First-principles data

According to DFT-r2SCAN, oxygen hopping between interstitial positions in HfN in Fm-3m (highest saddle point for 3D diffusion, O coordinated by 4 Hf and 2 N, host N displaced from lattice sites) has a shortest oxygen-hafnium distance of 1.93 Å, a shortest oxygen-nitrogen distance of 2.07 Å, an off-centre distance of oxygen from the closest ideal nitrogen site (vacated) of 1.12 Å and a site-to-site distance d for the O jump of 2.26 Å.